LAK on r2SCAN geometries predicts that an O atom (bonded to 1 In, 2 Ga and 1 Zn; 2.78 Å from the defect) at an O vacancy holding one H (charge +1; as H on metal; the missing O was bonded to 2 In and 1 Ga; nearest metals Ga at 1.9 Å, In at 2.1 Å, In at 2.5 Å, Ga at 3.5 Å and In at 3.5 Å) in non-crystalline InGaZnO4 formed by cooling at 270 kelvin per picosecond (remark: such values missed their lab check; a learned potential made the glass) has a ¹⁷O quadrupolar coupling constant C_Q of 2.88 MHz.